Simulation summary

We ran r²SCAN-D4/SMD//B3LYP-D4 on the wet-etch step in which NH3 in water breaks the Zr-O bond of the ZrO2 cluster model Zr(OH)3-OZr(OH)3 (3 additional explicit water molecules, 1 M etchant, pathway in which the metal first binds the incoming group) (remark: this method missed its lab check; the change with temperature is unreliable; the metal has fewer neighbors than in many solids, so may react far more easily than its film; the metal may hold too few waters; ωB97M-V's barriers on metals are below measured ones; forms with a further bridge, which can be much lower, were left out) and found that its decadic logarithm of the Eyring–Polanyi rate per bond in s⁻¹ at 80 °C with etchant at 1 mol dm⁻³ is 3.8.
When the aqueous cleavage of the Ge-Si bond of Ge(OSiH3)(SiH3)2-SiH3 (a cluster model of SiGe under its native oxide) by HF (direct mechanism with no adduct intermediate, 3 additional explicit waters, etchant concentration 1 mol/L) is calculated with r²SCAN-D4/SMD//B3LYP-D4 (remark: this method missed its lab check; the change with temperature is unreliable; ωB97M-V's barriers for Ge and SiGe are far above those from measured etch rates), the decadic logarithm of the Eyring–Polanyi rate per bond in s⁻¹ at 80 °C with etchant at 1 mol dm⁻³ is -10.8.